## CsCl-type TbTl
DFT (r2SCAN) results
Re(ε) at 633 nm: -6.1
ε″(633 nm): 26

## Pd15PtSn4 [P4/mmm]
DFT (r2SCAN) results
Re(ε) at 633 nm: -6.8
ε″(633 nm): 28